Calculated properties

r2SCAN+rVV10 gives initially bare 4H-SiC(11-20), after adsorbing 22.4 F per nm² (1.07 nm² cell) (remark: a rebuilt layer, which a real surface needn't reach; from a provisional projection) an initial-state average ICOHP of the back bonds to C left unbroken, for surface Si that gains 1 added F neighbors of -7.04 eV and a mean ICOHP per intact Si–C back bond in the modified surface, surface Si carrying 1 added F of -7.58 eV.